Compound & Space group & System & Theory & Remark & Result \\
\hline
(1 1 0) GaPtV surface & I4mm & 3.9 Å film & DFT (PBEsol) & - & density of electronic states g(E) within roughly 0.2 eV on either side of the Fermi level 1.021 states/eV per atom \\
La2RuIrP2O2 & P-4m2 & neutral N interstitial, 32-atom cell & HSEsol & - & density of electronic states g(E) within roughly 0.4 eV on either side of the Fermi level 0.098 states/eV per atom \\
(0 0 1) CsF2 surface & I4/mmm & 14.2 Å film & r²SCAN+SOC & - & electron affinity (EA) 6.8 eV \\
Ga6Ti10N & P-31m & - & PET-OMAD-S (machine-learned potential) & - & bulk modulus B_0 122 GPa \\
Ti2LaBaO6 & P4/mmm & - & hybrid DFT (HSE06) & - & density of electronic states g(E) within roughly 0.4 eV on either side of the Fermi level 0.222 states/eV per atom \\
Ga2In2P3As & Cm & In-site Pb (next to 4 P), 1 in 8 & vdW-DF & doubtful: the moment doesn't fit the electron count, so bands are partly filled on this k-mesh & total spin magnetic moment of the cell 0.627 μ_B; largest atomic spin magnetic moment 0.135 μ_B \\
C40 chromium disilicide & P6_222 & Si-site Fe, 1 in 18 & DFT (LDA) & - & total spin magnetic moment of the cell 4 μ_B; largest atomic spin magnetic moment 2.287 μ_B \\
AlZn4Ca2Ge3 & P-4m2 & Zn-site Cd (site 3 of 3), 1 in 16 & MACE-MPA-0 (machine-learned potential) & - & substitution energy 0.5 eV \\
ScCoGe & - & (10-10) film, about 11 Å thick (on the ordered crystal's own axes) & DFT (LDA) & - & calculated energy band gap 0.0 eV \\
SnPb4S5 & C2/m & - & PET-OMAD-S (machine-learned potential) & - & lowest zone-centre optic mode frequency (negative when imaginary) 40.62 1/cm \\
(1 1 0) AuLaBa2 surface & P4mm & 13.8 Å film & BEEF-vdW & - & density of electronic states g(E) within roughly 0.2 eV on either side of the Fermi level 1.609 states/eV per atom \\
(10-10) Zn6TaTi2 surface & P6/mmm & 6.3 Å film & optPBE-vdW & - & density of electronic states g(E) within roughly 0.2 eV on either side of the Fermi level 1.178 states/eV per atom \\
(1 0 0) TiPrGe surface & P4/nmm & 4.0 Å film & DFT (PBEsol) & - & mean distance to the closest neighbouring atom 2.715 angstrom; slab thickness d between the centres of the outermost atoms 2.335 angstrom; shortest interatomic distance d_min 2.612 angstrom \\
Fe2PtNi & R-3m & (10-10) surface, 6.0 Å film & DFT (PBEsol) & - & mean distance to the closest neighbouring atom 2.438 angstrom; slab thickness d between the centres of the outermost atoms 6.085 angstrom; shortest interatomic distance d_min 2.335 angstrom \\
trirutile VTa2O6 & - & vanadium-site In, 1 in 4 & hybrid DFT (HSE06) & not the ground state; doubtful: the moment doesn't fit the electron count, so bands are partly filled on this k-mesh & calculated maximum gap around the Fermi energy 1.149 eV; calculated HOMO-LUMO gap 0.000 eV; total spin magnetic moment of the cell 9.748 μ_B; largest atomic spin magnetic moment 2.567 μ_B \\
Co16MoFe & C2/m & - & DFT (r2SCAN) & doubtful & energy relative to the composition-weighted average of FeCo8 and MoCo8 in their I4/mmm forms 0.601 meV per atom \\
(10-10) La2BaSe3 surface & P-3m1 & 3.8 Å film & hybrid DFT (HSE06) & - & density of electronic states g(E) within roughly 0.2 eV on either side of the Fermi level 0.750 states/eV per atom \\
Ti2TaC3 & P-3m1 & C-site B (next to 3 Ta and 3 Ti), 1 in 12 & DFT (r2SCAN) & - & substitution energy 0.6 eV \\
CoFePI & Pmm2 & ultrathin sheet, 2 layers & rev-vdW-DF2 & doubtful & work function 3.3 eV \\
AuNiTi2 & P4mm & Ni-site Pd, 1 in 8 & PET-OMat-S (machine-learned potential) & - & substitution energy -0.3 eV \\
Pb2SrBa7Te10 & Amm2 & - & DFT (PBEsol) & - & formation energy -1.5 eV per atom \\
Rh2NbTa5 & P-4m2 & neutral vacant Rh site, 32-atom cell, from the pure elements & SevenNet-0 (machine-learned potential) & - & formation energy E_f 3.7 eV \\
AlAuNiZr & P-6m2 & - & OFR2 & - & density of electronic states g(E) within roughly 0.4 eV on either side of the Fermi level 0.461 states/eV per atom \\
Cs4BeP2 & R-3m & (11-20) surface, 12.0 Å film & hybrid DFT (HSE06) & - & mean distance to the closest neighbouring atom 2.823 angstrom; slab thickness d between the centres of the outermost atoms 9.659 angstrom; shortest interatomic distance d_min 1.992 angstrom \\